As measured, unstrained SiC (α, wurtzite, P63mc) has an electron mass of 0.6 m_e. When trigonal carborundum (SiC) in P3m1, #156 (-2% uniaxial deformation along [1-100]) is calculated with GFN1-xTB (tight binding), the mean electron mass is 0.62 m_e.

When monoclinic TlZn2I5 in C2, #5 is calculated with GGA-PBEsol (remark: without LO-TO splitting), the top optical phonon is 201 cm-1.

We ran GGA-PBEsol on BaHfSe3 in Amm2 (remark: without LO-TO splitting) and found that its top optical phonon is 230 cm-1.

When orthorhombic YTaIr2Sb2 in Pmn21, #31 is calculated with PET-MAD-S 1.6 (machine-learned potential), the volume is 21.6 Å³/atom.

When CuInGe2O6 in R3 is calculated with MACE-MPA-0 (machine-learned potential), the shear modulus (Hill average) is 56.62 GPa, the Young's modulus (Hill average) is 148.9 GPa, the elastic constant C11 is 285.5 GPa, the elastic constant C12 is 129.0 GPa, the elastic constant C13 is 71.93 GPa and the elastic constant C33 is 162.8 GPa.

When Rb4HClBr2 in P2/m is calculated with PET-OMAD-S (machine-learned potential), the shear modulus (Hill average) is 7.12 GPa, the Young's modulus (Hill average) is 18.13 GPa, the Poisson's ratio (Hill average) is 0.274, the longitudinal speed of sound in a polycrystal is 2.705 km/s, the transverse speed of sound in a polycrystal is 1.509 km/s and the elastic Debye temperature is 151.9 K.

When Ti3Co2Cu3 in P-62m is calculated with MS1, the density of states within about 0.2 eV of the Fermi level is 0.540 states/eV per atom.

When GdAg2In in Fm-3m is calculated with r²SCAN, the density of states within about 0.4 eV of the Fermi level is 0.361 states/eV per atom, the spin polarisation near the Fermi level is -17.47 % and the largest spin moment on one atom is 6.862 μB.

When orthorhombic scandium oxide fluoride (ScOF) in Pmmn, #59 is calculated with G0W0+BSE, the binding energy of the lowest direct exciton is 1.281 eV, the energy of the lowest bright exciton is 6.655 eV and the refractive index at 589 nm with excitons is 1.858.

We ran evGW0@r²SCAN on monoclinic I2Br in C2, #5 (+0.5% uniaxial deformation along [100]) (remark: doubtful: the step to a band edge, which was taken from another method's bands, may not hold here) and found that its calculated smallest direct gap is 3.065 eV.

We ran r²SCAN on triclinic CuAgCdPbSe2Te2 in P1, #1 and found that its energy of formation is -0.30 eV/atom.

When rhombohedral CaCdC2O6 in R-3, #148 is calculated with HSE, the calculated smallest direct gap is 6.317 eV and the median energy of the optical transitions is 12.90 eV.

When rhombohedral LaCuAl4Ge2 in R-3m, #166 is calculated with GGA-PBEsol (remark: without LO-TO splitting), the top optical phonon is 303 cm-1.

We ran HSE on Y2GaAlN4 in C2/m and found that its shortest distance from N to its first shell of neighbours is 2.146 Å and its longest distance from N to its first shell of neighbours is 2.355 Å.

We ran PET-OMat-S (machine-learned potential) on monoclinic lutetium dicarbide (LuC2) in C2/c, #15 and found that its volume is 13.0 Å³/atom.

We ran PET-OMat-S (machine-learned potential) on cubic Pt3Sn in Fm-3m, #225 (remark: doubtful: the cell is unstable against strain in DFT) and found that its elastic constant C11 is 158.7 GPa, its elastic constant C12 is 200.7 GPa and its elastic constant C44 is 62.59 GPa.